formula, symmetry, theory, remark, ΔE_mix vs. Pm-3m MnFe3N and Pm-3m TiFe3N [meV atom⁻¹]
Ti2MnFe9N3, "P-3m1, trigonal", rSCAN, doubtful: it includes the strain energy of another functional's geometry, 26.52